Simulation summary

| Crystal | Space group | System | Functional | Result |
|---|---|---|---|---|
| HfZr3O8 | C222, no. 21 | under biaxial strain of +1.5% in the (001) plane | DFT (r2SCAN) | electron effective mass m* 0.69 m_0 |
| Cs2SiTe4 | P-1, no. 2 | - | PET-MAD-S 1.6 (machine-learned potential) | volume 44.7 Å^3/atom |